Relaxed structures from a DFT study of interstitial Li at the C core of the 90° Shockley partial in SiC (F-43m)

They can include metastable forms and reference structures, such as a clean host or a free molecule. Learned potentials proposed many of the starting structures, and made any amorphous part.

The defect in the dipole's cell (C288LiSi288, net moment 0.9 μB), relaxed in r2SCAN:
577
Lattice="15.0888 -15.1411 0.0158 16.9147 15.1411 -0.0209 0 0 12.3218" pbc="T T T"
Si 17.46 -12.283 0.012
C 12.056 -10.413 0.011
Si 13.84 -9.774 0.01
C 8.442 -7.878 0.017
C 13.823 -7.882 0.007
Si 15.608 -7.251 0.006
C 15.643 -5.364 0.005
C 20.924 -5.381 0.006
Si 22.695 -4.79 0.023
Si 6.602 -4.693 0.011
Si 17.429 -4.732 0.003
C 22.749 -2.902 0.025
C 27.846 -2.917 0.009
C 6.526 -2.803 0.006
C 17.536 -2.845 0
Si 2.877 -2.196 0.012
Si 14.033 -2.198 0.002
C 2.618 -0.308 0.034
C 14.294 -0.315 0.003
Si 0.817 0.322 0.008
Si 6.053 0.361 0.017
C 16.279 2.212 -0.002
C 27.276 2.161 0.018
Si 18.077 2.844 -0.005
Si 29.054 2.836 0
Si 12.826 2.896 -0.001
C 18.155 4.736 0
C 23.551 4.683 0.025
C 12.868 4.763 0.005
Si 25.349 5.343 0.01
Si 14.631 5.375 0.002
Si 19.948 5.357 0.005
C 9.34 7.241 -0.003
C 14.637 7.255 0.006
C 19.968 7.256 0.002
Si 11.104 7.848 0.019
Si 16.402 7.886 0
Si 21.755 7.891 0.007
C 11.082 9.714 0.047
C 16.365 9.774 -0.003
C 21.732 9.792 -0.004
Si 12.828 10.35 0.006
Si 18.13 10.408 -0.006
C 18.032 12.299 -0.013
Si 14.474 12.904 -0.014
Si 10.916 0.497 0.138
Si 23.535 2.76 0.066
Si 24.517 -2.348 0.182
C 25.06 -0.519 0.649
Si 8.817 0.503 1.165
C 26.595 -0.499 1.324
C 9.41 -2.733 1.449
C 13.056 -12.935 1.549
C 14.739 -10.406 1.549
C 20.031 -10.367 1.53
Si 16.507 -9.769 1.548
C 11.13 -7.885 1.547
C 16.49 -7.885 1.545
C 21.775 -7.882 1.537
Si 12.93 -7.25 1.548
Si 18.26 -7.249 1.544
C 12.965 -5.353 1.547
C 18.29 -5.369 1.543
C 7.55 -5.295 1.547
Si 20.062 -4.753 1.546
Si 9.369 -4.659 1.509
Si 14.771 -4.728 1.545
C 20.146 -2.869 1.539
C 14.878 -2.838 1.547
Si 11.339 -2.151 1.526
Si 16.693 -2.204 1.539
C 22.168 -0.381 1.489
C 16.936 -0.318 1.525
Si 18.755 0.312 1.497
Si 30.179 0.312 1.516
C 3.261 2.229 1.533
C 13.649 2.22 1.541
C 18.962 2.201 1.527
C 8.45 2.318 1.466
Si 15.426 2.849 1.54
Si 20.79 2.808 1.533
Si 4.984 2.904 1.516
Si 10.202 2.945 1.524
C 15.497 4.738 1.542
C 20.847 4.712 1.541
C 26.243 4.669 1.539
C 10.221 4.794 1.538
Si 6.697 5.401 1.507
Si 11.991 5.378 1.544
Si 17.275 5.368 1.54
C 17.292 7.26 1.541
C 22.668 7.254 1.548
Si 13.749 7.87 1.547
Si 19.072 7.892 1.54
C 13.715 9.749 1.549
C 19.042 9.788 1.536
Si 15.464 10.393 1.538
Si 20.822 10.432 1.535
C 15.372 12.28 1.526
Si 17.112 12.929 1.525
C 16.889 14.821 1.52
Si 14.819 -12.293 1.552
Si 11.132 -9.798 1.553
Si 23.545 -7.296 1.55
Si 7.544 -7.226 1.559
C 23.541 -5.447 1.559
Si 25.292 -4.848 1.628
C 3.826 -2.812 1.556
Si 21.916 -2.273 1.555
Si 26.968 -2.338 1.56
Si 5.612 -2.143 1.568
C 5.337 -0.256 1.613
C 11.758 -0.299 1.589
Si 3.484 0.344 1.565
Si 13.503 0.327 1.559
Si 26.267 2.734 1.56
Si 22.651 5.333 1.567
C 11.99 7.242 1.556
C 25.267 -3.004 1.722
C 24.382 2.106 1.654
Si 23.905 0.233 1.887
C 9.094 -0.277 2.893
Si 8.603 -2.104 3.021
C 29.279 -0.336 3.014
Si 21.329 0.269 3.018
Si 27.407 0.265 2.969
Si 7.58 2.946 3.014
C 7.58 4.801 3.042
C 15.717 -12.926 3.09
Si 17.468 -12.285 3.093
C 12.051 -10.421 3.089
C 17.396 -10.402 3.087
Si 13.836 -9.779 3.088
Si 19.15 -9.759 3.081
C 8.442 -7.881 3.095
C 13.823 -7.887 3.086
C 19.13 -7.888 3.082
Si 15.607 -7.254 3.085
Si 20.893 -7.274 3.08
Si 10.237 -7.226 3.084
C 15.644 -5.367 3.084
C 20.901 -5.416 3.085
C 10.257 -5.302 3.071
Si 22.665 -4.848 3.092
Si 12.081 -4.703 3.086
Si 17.428 -4.734 3.082
Si 6.654 -4.635 3.093
C 22.673 -3.021 3.089
C 27.85 -2.905 3.106
C 12.164 -2.806 3.096
C 17.532 -2.848 3.079
C 6.646 -2.669 3.092
Si 2.869 -2.198 3.089
Si 14.024 -2.191 3.09
Si 19.318 -2.223 3.076
C 2.624 -0.307 3.088
C 14.298 -0.31 3.111
C 19.542 -0.334 3.055
Si 0.826 0.323 3.072
Si 10.868 0.346 3.091
Si 16.102 0.322 3.084
C 11.017 2.237 3.06
C 16.287 2.212 3.077
C 21.658 2.158 3.094
C 27.244 2.163 3.065
C 5.823 2.351 3.068
Si 18.085 2.842 3.071
Si 29.036 2.823 3.061
Si 12.792 2.852 3.076
C 12.848 4.735 3.083
C 18.161 4.737 3.077
C 23.546 4.684 3.126
Si 25.349 5.335 3.085
Si 9.344 5.397 3.073
Si 14.62 5.361 3.082
Si 19.955 5.36 3.081
C 14.63 7.245 3.085
C 9.338 7.251 3.082
C 19.978 7.266 3.079
Si 11.108 7.842 3.103
Si 16.397 7.881 3.081
Si 21.771 7.907 3.084
C 11.092 9.695 3.131
C 16.361 9.771 3.078
C 21.763 9.83 3.075
Si 12.828 10.353 3.096
Si 18.126 10.406 3.074
C 18.026 12.296 3.066
Si 14.467 12.914 3.058
Si 6.017 0.501 3.216
Si 23.525 2.764 3.181
Si 24.352 -2.354 3.269
C 23.838 -0.516 3.734
Si 8.109 0.51 4.25
C 22.297 -0.504 4.404
C 8.439 2.32 4.549
C 13.042 -12.938 4.621
Si 14.814 -12.298 4.627
C 14.735 -10.409 4.628
C 20.029 -10.364 4.63
Si 11.151 -9.775 4.628
Si 16.505 -9.772 4.627
C 11.139 -7.872 4.623
C 16.487 -7.888 4.626
C 21.777 -7.881 4.621
Si 18.257 -7.253 4.622
Si 23.546 -7.286 4.637
Si 7.543 -7.226 4.635
Si 12.935 -7.245 4.624
C 12.97 -5.353 4.622
C 18.284 -5.376 4.624
C 23.543 -5.43 4.644
C 7.55 -5.299 4.632
Si 20.055 -4.767 4.622
Si 9.366 -4.661 4.622
Si 14.774 -4.729 4.624
C 20.131 -2.893 4.62
C 3.808 -2.831 4.624
C 14.884 -2.843 4.623
C 9.403 -2.735 4.619
Si 21.898 -2.331 4.61
Si 26.959 -2.275 4.633
Si 16.693 -2.204 4.619
Si 5.578 -2.145 4.628
C 26.734 -0.38 4.551
C 16.936 -0.319 4.619
Si 3.422 0.336 4.646
Si 13.439 0.338 4.646
Si 18.731 0.316 4.599
Si 30.157 0.31 4.572
C 3.254 2.229 4.623
C 13.638 2.221 4.62
C 18.948 2.206 4.615
Si 15.424 2.845 4.616
Si 20.769 2.823 4.617
Si 26.337 2.815 4.627
Si 4.98 2.91 4.62
Si 10.196 2.899 4.598
C 15.495 4.735 4.621
C 20.84 4.722 4.626
C 26.279 4.715 4.62
C 10.216 4.766 4.609
Si 22.643 5.345 4.645
Si 6.699 5.399 4.593
Si 11.986 5.367 4.626
Si 17.275 5.365 4.618
C 11.988 7.234 4.639
C 17.29 7.257 4.62
C 22.665 7.261 4.629
Si 13.749 7.864 4.628
Si 19.07 7.887 4.619
C 13.717 9.742 4.63
C 19.038 9.781 4.614
Si 15.464 10.394 4.617
Si 20.817 10.422 4.614
C 15.37 12.287 4.604
Si 17.112 12.931 4.603
C 16.89 14.824 4.586
Si 25.3 -4.833 4.683
C 25.278 -2.978 4.739
Si 11.297 -2.154 4.651
C 5.164 -0.282 4.682
C 11.577 -0.269 4.694
C 24.558 2.143 4.739
Si 24.986 0.26 4.943
C 7.826 -0.284 5.961
Si 21.484 0.26 6.034
Si 8.323 -2.137 6.093
C 19.623 -0.338 6.098
C 29.36 -0.338 6.13
Si 27.567 0.267 6.082
C 21.686 2.158 6.135
C 5.874 2.257 6.145
Si 29.056 2.838 6.148
Si 7.59 2.933 6.102
C 7.579 4.79 6.128
Si 9.345 5.385 6.148
C 18.032 12.299 6.146
Si 14.472 12.906 6.145
C 15.709 -12.927 6.171
Si 17.46 -12.283 6.173
C 12.057 -10.412 6.17
C 17.394 -10.397 6.168
Si 13.84 -9.773 6.169
Si 19.148 -9.742 6.163
C 8.442 -7.877 6.176
C 13.823 -7.882 6.167
C 19.135 -7.87 6.163
Si 15.608 -7.252 6.166
Si 20.904 -7.255 6.161
Si 10.242 -7.235 6.163
C 15.643 -5.364 6.166
C 20.924 -5.382 6.166
C 10.272 -5.327 6.151
Si 22.696 -4.791 6.182
Si 6.602 -4.693 6.172
Si 12.091 -4.713 6.162
Si 17.428 -4.733 6.163
C 22.749 -2.903 6.184
C 27.844 -2.914 6.171
C 6.526 -2.802 6.167
C 12.195 -2.824 6.161
C 17.533 -2.846 6.161
Si 2.877 -2.195 6.172
Si 14.033 -2.198 6.163
Si 19.326 -2.222 6.15
C 2.617 -0.308 6.193
C 14.294 -0.315 6.164
Si 0.816 0.322 6.164
Si 16.091 0.323 6.151
Si 6.053 0.361 6.178
C 16.279 2.212 6.158
C 27.277 2.166 6.152
C 11.073 2.344 6.153
Si 18.077 2.843 6.153
Si 23.532 2.764 6.211
Si 12.827 2.896 6.16
C 18.155 4.735 6.16
C 23.549 4.685 6.188
C 12.868 4.763 6.166
Si 25.348 5.345 6.156
Si 14.631 5.375 6.163
Si 19.947 5.358 6.163
C 9.34 7.241 6.158
C 14.637 7.255 6.167
C 19.967 7.256 6.162
Si 11.104 7.848 6.181
Si 16.402 7.886 6.16
Si 21.755 7.892 6.166
C 11.082 9.714 6.209
C 16.365 9.774 6.157
C 21.732 9.792 6.157
Si 12.827 10.352 6.168
Si 18.13 10.408 6.154
Si 24.519 -2.338 6.325
Si 10.916 0.497 6.299
C 25.045 -0.507 6.75
Si 8.817 0.503 7.326
C 26.589 -0.486 7.486
C 9.41 -2.733 7.61
C 22.125 -0.396 7.643
C 8.45 2.318 7.627
C 13.051 -12.936 7.708
Si 14.819 -12.292 7.712
C 14.738 -10.406 7.709
C 20.031 -10.367 7.691
Si 11.141 -9.789 7.709
Si 16.507 -9.769 7.708
C 11.131 -7.882 7.707
C 16.49 -7.885 7.706
C 21.775 -7.882 7.698
Si 18.259 -7.25 7.704
Si 23.545 -7.295 7.711
Si 7.544 -7.226 7.718
Si 12.932 -7.248 7.708
C 12.966 -5.352 7.708
C 18.288 -5.371 7.704
C 23.541 -5.445 7.72
C 7.55 -5.296 7.708
Si 20.059 -4.757 7.706
Si 9.369 -4.659 7.669
Si 14.771 -4.728 7.706
C 20.139 -2.874 7.699
C 3.826 -2.812 7.716
C 14.878 -2.838 7.708
Si 21.907 -2.289 7.711
Si 26.963 -2.333 7.716
Si 11.34 -2.151 7.687
Si 16.692 -2.204 7.7
Si 5.612 -2.143 7.729
C 16.934 -0.318 7.686
Si 3.484 0.344 7.725
Si 13.503 0.327 7.72
Si 18.752 0.312 7.657
Si 30.189 0.313 7.666
C 3.261 2.229 7.695
C 13.65 2.219 7.702
C 18.958 2.201 7.687
Si 15.427 2.848 7.701
Si 20.781 2.81 7.687
Si 26.309 2.784 7.663
Si 4.984 2.904 7.677
Si 10.202 2.945 7.685
C 15.497 4.737 7.703
C 20.846 4.713 7.701
C 26.248 4.685 7.694
C 10.221 4.795 7.699
Si 22.648 5.338 7.722
Si 6.697 5.402 7.668
Si 11.991 5.378 7.705
Si 17.276 5.368 7.701
C 11.99 7.243 7.718
C 17.292 7.26 7.702
C 22.667 7.256 7.709
Si 13.749 7.87 7.708
Si 19.072 7.892 7.701
C 13.714 9.751 7.711
C 19.042 9.788 7.697
Si 15.465 10.391 7.697
Si 20.822 10.432 7.696
C 15.373 12.279 7.685
Si 17.114 12.928 7.685
C 16.892 14.821 7.679
Si 25.29 -4.843 7.786
C 5.337 -0.256 7.774
C 11.758 -0.299 7.75
C 24.364 2.106 7.81
C 25.262 -2.995 7.875
Si 23.837 0.192 7.95
C 9.094 -0.277 9.054
Si 27.492 0.226 9.136
C 12.048 -10.422 9.249
C 17.395 -10.402 9.248
Si 13.837 -9.779 9.249
Si 19.15 -9.759 9.242
C 13.822 -7.888 9.247
C 19.131 -7.887 9.243
Si 15.607 -7.254 9.246
Si 20.894 -7.274 9.241
Si 10.238 -7.225 9.245
C 15.643 -5.367 9.245
C 20.901 -5.415 9.245
C 10.257 -5.302 9.232
Si 12.082 -4.702 9.247
Si 17.428 -4.734 9.244
C 22.674 -3.016 9.249
C 17.532 -2.848 9.241
Si 19.317 -2.225 9.238
Si 8.604 -2.104 9.182
C 2.625 -0.307 9.249
C 19.539 -0.335 9.218
C 29.312 -0.346 9.178
Si 0.828 0.324 9.233
Si 16.103 0.322 9.246
Si 21.32 0.269 9.185
C 11.017 2.238 9.221
C 16.286 2.212 9.238
C 27.235 2.157 9.22
C 5.823 2.352 9.229
Si 18.083 2.842 9.233
Si 29.04 2.825 9.222
Si 7.58 2.947 9.175
Si 12.793 2.852 9.237
C 12.848 4.735 9.244
C 18.16 4.736 9.238
C 7.58 4.802 9.203
Si 25.35 5.337 9.248
Si 9.344 5.398 9.234
Si 14.62 5.361 9.243
Si 19.954 5.361 9.242
C 14.63 7.245 9.246
C 9.338 7.253 9.243
C 19.977 7.266 9.24
Si 16.398 7.881 9.242
Si 21.77 7.908 9.245
C 16.361 9.77 9.238
C 21.763 9.83 9.236
Si 18.126 10.406 9.235
C 18.027 12.296 9.226
Si 14.476 12.901 9.22
C 15.715 -12.926 9.251
Si 17.467 -12.285 9.254
C 8.442 -7.883 9.257
Si 22.666 -4.847 9.253
Si 6.654 -4.635 9.254
C 27.85 -2.898 9.265
C 12.164 -2.806 9.257
C 6.646 -2.669 9.253
Si 2.87 -2.198 9.25
Si 14.025 -2.191 9.251
C 14.298 -0.31 9.272
Si 10.868 0.346 9.252
Li 25.406 1.232 9.254
C 21.644 2.16 9.254
Si 23.478 2.787 9.335
C 23.544 4.689 9.287
Si 11.108 7.844 9.263
C 11.091 9.7 9.291
Si 12.827 10.355 9.256
Si 24.355 -2.352 9.425
Si 6.017 0.501 9.376
C 23.855 -0.504 9.888
Si 8.109 0.51 10.411
C 22.307 -0.495 10.563
C 26.729 -0.37 10.714
Si 30.171 0.31 10.745
C 8.439 2.32 10.71
C 16.895 14.824 10.748
C 13.037 -12.939 10.784
Si 14.813 -12.297 10.789
C 14.734 -10.409 10.79
C 20.03 -10.363 10.791
Si 11.156 -9.77 10.793
Si 16.505 -9.772 10.788
C 11.14 -7.871 10.784
C 16.487 -7.887 10.787
C 21.777 -7.88 10.782
Si 18.257 -7.253 10.784
Si 23.546 -7.285 10.798
Si 7.543 -7.227 10.798
Si 12.937 -7.244 10.786
C 12.971 -5.352 10.783
C 18.285 -5.375 10.785
C 23.543 -5.428 10.806
C 7.55 -5.3 10.793
Si 20.057 -4.765 10.784
Si 25.299 -4.831 10.846
Si 9.366 -4.662 10.784
Si 14.774 -4.728 10.785
C 20.134 -2.89 10.781
C 3.808 -2.831 10.785
C 14.884 -2.842 10.785
C 9.403 -2.735 10.78
Si 21.902 -2.327 10.773
Si 26.96 -2.278 10.798
Si 11.297 -2.154 10.812
Si 16.694 -2.204 10.782
Si 5.578 -2.145 10.789
C 5.164 -0.282 10.843
C 16.938 -0.319 10.782
Si 3.422 0.336 10.808
Si 13.439 0.338 10.807
Si 18.734 0.316 10.765
C 3.254 2.229 10.783
C 13.638 2.221 10.781
C 18.947 2.206 10.778
Si 15.424 2.845 10.778
Si 20.763 2.825 10.785
Si 26.36 2.842 10.841
Si 4.98 2.91 10.781
Si 10.197 2.899 10.759
C 15.495 4.735 10.782
C 20.84 4.723 10.787
C 26.281 4.723 10.786
C 10.217 4.767 10.769
Si 22.641 5.349 10.812
Si 6.699 5.4 10.754
Si 11.986 5.367 10.787
Si 17.275 5.365 10.78
C 11.988 7.235 10.799
C 17.291 7.256 10.781
C 22.665 7.262 10.791
Si 13.749 7.864 10.788
Si 19.07 7.887 10.781
C 13.717 9.742 10.789
C 19.038 9.781 10.775
Si 15.465 10.391 10.778
Si 20.817 10.423 10.775
C 15.373 12.284 10.767
Si 17.115 12.93 10.765
C 25.275 -2.972 10.903
C 11.577 -0.269 10.855
C 24.57 2.129 10.904
Si 24.962 0.207 11.212
C 7.826 -0.284 12.122
Si 21.503 0.263 12.213
C 15.709 -12.927 12.332
C 17.394 -10.397 12.329
Si 19.148 -9.742 12.324
C 19.136 -7.869 12.324
Si 20.904 -7.255 12.323
Si 10.241 -7.236 12.326
C 10.272 -5.327 12.312
Si 12.091 -4.713 12.323
C 12.195 -2.824 12.322
Si 19.331 -2.22 12.314
Si 8.322 -2.137 12.254
C 19.633 -0.337 12.262
C 29.363 -0.34 12.29
Si 16.091 0.323 12.313
Si 27.575 0.266 12.253
C 21.689 2.161 12.295
C 5.874 2.257 12.305
C 11.072 2.344 12.314
Si 7.59 2.933 12.263
C 7.579 4.79 12.289
Si 9.345 5.385 12.308
